ScYN2 (space group P4/mmm), neutral V_Y, 32-atom supercell, referenced to the pure elements by GGA-PBEsol (remark: doubtful) -> formation enthalpy 9.23 eV